Calculated properties

When the formation of RhHBrCl(CO) from RhCl(CO) and HBr by gas-phase oxidative addition is calculated with ωB97M-V//ωB97X-D3(BJ) (remark: this method missed its lab check on transition metals' reaction enthalpies), the reaction enthalpy ΔHr (298 K) is -98.0 kJ mol⁻¹, the Gibbs free energy of reaction at 100 °C and 1 bar is -48.9 kJ mol⁻¹, the Gibbs free energy of reaction at 200 °C and 1 bar is -35.7 kJ mol⁻¹, the Gibbs free energy of reaction at 300 °C and 1 bar is -22.5 kJ mol⁻¹ and the Gibbs free energy of reaction at 400 °C and 1 bar is -9.4 kJ mol⁻¹.